DFT results

Cd₁₁Zn₄PtTe₁₆ [#121] was studied in HSEsol, where its density equals 6.12 g/cm³ and its energy above competing phases equals 62 meV/atom.
TlTcO₃ [#221] was studied in DFT-r2SCAN, where its density equals 9.42 g/cm³, its energy above competing phases equals 117 meV/atom, its cohesive energy equals 4.63 eV/atom and its states at Fermi level equals 0.38 per eV per atom.
CaYSbSe4 [P2/m] was studied in r²SCAN+rVV10, where its density equals 4.80 g/cm³, its energy above competing phases equals 35 meV/atom and its cohesive energy equals 4.40 eV/atom.
Within DFT (LDA), Bi₂Se₃ [#166] is found to have a density of 8.00 g/cm³, an energy above competing phases of -65 meV/atom and a states at Fermi level of 0.00 per eV per atom. Experimentally, Bi2Se3 (R-3m) has a density of 7.51 g/cm³ (tetradymite).
Within DFT-r2SCAN, BaRhAl4 [Pmma] is found to have a density of 4.46 g/cm³, an energy above competing phases of 14 meV/atom, a cohesive energy of 4.23 eV/atom and a states at Fermi level of 0.32 per eV per atom.
MgHg₂Se₃ [#9] was studied in r²SCAN+rVV10, where its density equals 6.56 g/cm³, its energy above competing phases equals 36 meV/atom and its cohesive energy equals 2.52 eV/atom.
Within HSEsol, LiCu₇In₈Te₁₆ [#82] is found to have a density of 5.96 g/cm³ and an energy above competing phases of 2 meV/atom.
TaV2 [I4/mmm] was studied in DFT-r2SCAN, where its density equals 10.18 g/cm³, its energy above competing phases equals 129 meV/atom, its cohesive energy equals 5.74 eV/atom and its states at Fermi level equals 1.04 per eV per atom.